First-principles data

Ir substituting for Sn in chalcopyrite ZnSnAs2 (space group I-42d) (10% Ir) was studied in optB88-vdW, where its theoretical energy of the lowest unoccupied state relative to the highest occupied state equals 0.000 eV.
A neutral P antisite on the In site (P<sub>In</sub>) (site 2 of 2) in Ga<sub>2</sub>In<sub>4</sub>P<sub>3</sub>Sb<sub>3</sub> (space group No. 5) (24-atom simulation cell) was studied in mTASK, where its theoretical energy of the lowest unoccupied state relative to the highest occupied state equals 0.000 eV.
AlCuCoTa (space group No. 216) was studied in r²SCAN, where its theoretical energy of the lowest unoccupied state relative to the highest occupied state equals 0.126 eV.
A neutral P antisite on the In site (P<sub>In</sub>) (site 1 of 7) in In<sub>7</sub>N<sub>2</sub>PAs<sub>4</sub> (space group No. 44) (28-atom simulation cell) was studied in LDA, where its theoretical energy of the lowest unoccupied state relative to the highest occupied state equals 0.000 eV.